DFT results

We ran DFT-PBEsol on Sr2Sb2O2S3 [C2/m] and found that its bulk modulus is 49 GPa.

We ran HISS on V6RhGa [Pm-3] and found that its bulk modulus is 228 GPa.

When V2Ag [Fmmm] is calculated with PET-MAD-S 1.6 (machine-learned potential), the bulk modulus is 146 GPa.

When Sr3S2Se [P-3m1] is calculated with DFT-r2SCAN, the bulk modulus is 50 GPa.